DFT results

With HSE06, we obtain for the (100) surface of MnCr2TaO8 in Cmmm (9.5 Å film) (remark: not the ground state; doubtful) an electron affinity (EA) of 5.83 eV.
Calculations on the (010) surface of Pb3SeTe2 in Pmmn (9.5 Å film) with LDA yield an electron affinity (EA) of 4.16 eV.
With HSE12, we obtain for the (100) surface plane of In2CuAsS2 in I-4m2 (8.1 Å thick film) an electron affinity (EA) of 4.46 eV.
With r2SCAN+D3(BJ), we obtain for a 2D form of Pt2STe3 in C2/m (2-layer) an electron affinity (EA) of 4.65 eV.
Calculations on the (010) surface plane of Tl3SeF in P2_1/m (8.4 Å thick film) with PBEsol yield an electron affinity (EA) of 2.89 eV.
Calculations on the (010) surface of CaYCuTe3 in P21/m (6.3 Å film) with PBEsol yield an electron affinity (EA) of 3.90 eV.
Experiment gives K2CsSb (Fm-3m) an electron affinity of 1.1 eV. With LDA, we obtain for the (110) surface plane of K2CsSb in Fm-3m (12.1 Å thick film) an electron affinity (EA) of 2.44 eV.
Calculations on the (11-20) surface plane of InCaCsBr6 in P312 (14.4 Å thick film) with PBEsol yield an electron affinity (EA) of 4.30 eV.
Calculations on a 2D form of AlSe with WC yield an electron affinity (EA) of 3.31 eV.
With HSE06, we obtain for the (110) surface plane of clinopyroxene FeNaGe2O6 (13.1 Å thick film) (remark: not the ground state) an electron affinity (EA) of 4.31 eV.
Calculations on the (010) surface plane of HgMg2S3 in Fdd2 (18.2 Å thick film) with SCAN+rVV10 yield an electron affinity (EA) of 4.22 eV.
With LDA, we obtain for the (110) surface plane of ScYN2 in I4_1/amd (16.6 Å thick film) an electron affinity (EA) of 3.03 eV.
With LDA, we obtain for the (100) surface plane of MoCs2OBr5 in I4mm (7.5 Å thick film) an electron affinity (EA) of 4.91 eV.
With PBEsol, we obtain for the (110) surface plane of double perovskite NbHoBa2O6 (5.9 Å thick film) an electron affinity (EA) of 3.76 eV.
With HISS, we obtain for the (010) surface plane of SnCdTlKTe4 in I222 (16.8 Å thick film) an electron affinity (EA) of 4.09 eV.
With HSE06, we obtain for the (101) surface of Cs2IrCl4Br2 in I4/mmm (11.9 Å film) an electron affinity (EA) of 5.28 eV.
With r2SCAN, we obtain for the (010) surface plane of AlGa2InO6 in C2/c (9.0 Å thick film) an electron affinity (EA) of 5.12 eV.
Calculations on the (11-20) surface plane of TlRuF6 in R-3m (7.7 Å thick film) with HISS yield an electron affinity (EA) of 6.18 eV.
With optPBE-vdW, we obtain for the (100) surface of Pb2Sn2S3Te in P-1 (20.7 Å film) (remark: doubtful: the cells may differ in a second way, such as a distortion that only some of them made, so their differences needn't come from the stated change) an electron affinity (EA) of 4.47 eV.
With HISS, we obtain for the (001) surface plane of alpha-VAgO3 (5.3 Å thick film) an electron affinity (EA) of 4.65 eV.
Calculations on the (11-20) surface of CsPbTlBr6 in P312 (15.1 Å film) with vdW-DF2 yield an electron affinity (EA) of 5.57 eV.
Calculations on the (010) surface plane of ZnHgSSe in Pm (6.0 Å thick film) with vdW-DF2 yield an electron affinity (EA) of 4.74 eV.
With LAK, we obtain for the (100) surface of Ge2STe in P21/m (5.8 Å film) (remark: doubtful: the cell's symmetry or starting geometry may have kept it from a lower structure) an electron affinity (EA) of 3.12 eV.
Calculations on the (11-20) surface plane of ScBN2 in P3m1 (9.1 Å thick film) with LDA yield an electron affinity (EA) of 1.80 eV.
With LDA, we obtain for the (001) surface of Rb2CuCl2Br2 in Cmce (10.7 Å film) an electron affinity (EA) of 5.74 eV.
With LDA, we obtain for the (010) surface of InBiTe in Pnma (6.7 Å film) an electron affinity (EA) of 4.01 eV.
Calculations on a 2D form of PbGe2Br6 with LDA yield an electron affinity (EA) of 4.55 eV.
With HSE06, we obtain for the (11-20) surface plane of SnGe4Se2Te3 in R3m (4.1 Å thick film) an electron affinity (EA) of 3.80 eV.
Calculations on the (010) surface plane of TlCs2As in Amm2 (5.6 Å thick film) with r2SCAN yield an electron affinity (EA) of 0.80 eV.
With HSE06, we obtain for the (100) surface of Fe2TlSe2 in I4/mmm (3.6 Å film) (remark: doubtful) an electron affinity (EA) of 3.32 eV.
Calculations on the (110) surface plane of GeSi2 in I4_1/amd (8.3 Å thick hydrogen-passivated film) with r2SCAN yield an electron affinity (EA) of 3.46 eV.
Calculations on a (100) film of SrInAlTe4 (about 12 Å thick (on the ordered crystal's own axes), with S for the outermost Te) with r2SCAN yield an electron affinity (EA) of 3.97 eV.